First-principles data

Within HSE06-D3(BJ)//r2SCAN+rVV10, a neutral Bi atom on As's site in clean (110) face of GaAs (periodic surface cell, 1.35 nm²) (remark: r2SCAN+rVV10 missed its lab check) is found to have a ΔE_seg from layer 6 to the surface layer, negative when the atom prefers the surface layer of -0.75 eV, a 6th-to-2nd-layer segregation energy, negative when segregation is favoured of -0.10 eV, a ΔE_seg(L6→L3), negative for favourable segregation of -0.11 eV and an E_seg, 6th → 4th layer (negative if favorable) of -0.03 eV.
Within RPBE//r2SCAN+rVV10, a neutral S atom on As's site in clean (110) face of AlAs (periodic surface cell, 1.36 nm²) (remark: r2SCAN+rVV10 missed its lab check; may include the trapping of the dopant's carrier) is found to have a ΔE_seg from layer 6 to the surface layer, negative when the atom prefers the surface layer of -0.67 eV, a 6th-to-2nd-layer segregation energy, negative when segregation is favoured of -0.08 eV, a ΔE_seg(L6→L3), negative for favourable segregation of -0.29 eV and an E_seg, 6th → 4th layer (negative if favorable) of -0.25 eV.
Within r2SCAN+rVV10, a neutral Se atom on Sb's site in clean (110) face of GaSb (periodic surface cell, 1.58 nm²) (remark: this method missed its lab check; may include the trapping of the dopant's carrier) is found to have a ΔE_seg from layer 6 to the surface layer, negative when the atom prefers the surface layer of -0.81 eV, a 6th-to-2nd-layer segregation energy, negative when segregation is favoured of -0.35 eV, a ΔE_seg(L6→L3), negative for favourable segregation of -0.07 eV and an E_seg, 6th → 4th layer (negative if favorable) of -0.16 eV.
A neutral As atom on P's site in clean (110) face of GaP (periodic surface cell, 1.25 nm²) was studied in HSE06-D3(BJ)//r2SCAN+rVV10 (remark: r2SCAN+rVV10 missed its lab check), where its ΔE_seg from layer 6 to the surface layer, negative when the atom prefers the surface layer equals -0.24 eV, its 6th-to-2nd-layer segregation energy, negative when segregation is favoured equals 0.00 eV, its ΔE_seg(L6→L3), negative for favourable segregation equals -0.03 eV and its E_seg, 6th → 4th layer (negative if favorable) equals 0.00 eV.